formula & space group & functional & ε(0) \\
\hline
Rb2TeBr4I2 & I4/m, No. 87 & PBEsol & 9 \\